First-principles data

At the r2SCAN+rVV10 level, a bilayer of WSiGeN4 (N-Si-N-W-N-Ge-N from the bottom) midway between AbBcBbA BcCaCcB and AbBcBbA CaAbAaC stacking (sites lettered from the bottom, anions in capitals) (remark: not checked against measurements) shows a ΔE relative to AbBcBbA BcCaCcB stacking of 12.51 meV per unit cell, a van der Waals gap (distance between facing atomic planes) of 3.014 Å and a change in electrostatic potential from the bottom vacuum to the top vacuum of -1013.6 mV.
At the optB86b-vdW level, a parallel bilayer of WSi2N4 in AbBcBbA AbBcBbA stacking (at -4% biaxial strain, sites lettered from the bottom, anions in capitals) (remark: not checked against measurements) shows a ΔE relative to AbBcBbA BcCaCcB stacking of 45.72 meV per unit cell and a van der Waals gap (distance between facing atomic planes) of 3.377 Å.
According to r2SCAN+rVV10, a bilayer of MoSiGeN4 (N-Si-N-Mo-N-Ge-N from the bottom) on WSi2N4 with its upper layer shifted 5/12 of the cell's long diagonal from AbBcBbA AbBcBbA stacking (sites lettered from the bottom, anions in capitals, strained to a common lattice, AbBcBbA BcCaCcB is at 1/3) (remark: not checked against measurements) has a ΔE relative to AbBcBbA BcCaCcB stacking of 7.41 meV per unit cell, a van der Waals gap (distance between facing atomic planes) of 3.039 Å and a change in electrostatic potential from the bottom vacuum to the top vacuum of -482.7 mV.